{"compound": "ordered TiReS3.5Te0.5", "space_group": "Pm", "system": "fixed W2Re2S7Te cell", "method": "vdW-DF3-opt1", "N(E) within ~0.4 eV of E_F [states/eV per atom]": 0.353}